## CsCeIn2I6 in R3
r²SCAN+U results
μ_Ce: 1.03 Bohr magnetons

## La₆NiAl₂ in #189
r2SCAN meta-GGA results
n(Al 3p) per atom summed over filled states: 2.0
occupied Al 3p band center relative to the Fermi level: -1.25 eV

## V₂FeNi₆ in #12
r²SCAN with spin–orbit coupling results
magnetocrystalline anisotropy energy per unit volume: 0.13 MJ/m³
magnetocrystalline energy: 0.026 meV per magnetic atom
anisotropy field: 1.3 T
magnetic hardness parameter κ: 1.66
upper limit of the energy product: 12 kJ/m³
spin magnetization: 0.24 T

## CaLaAgFeO6 in Pc
r²SCAN+U results
energy above the ground-state hull: 81 meV/atom
mass density: 5.69 g/cm^3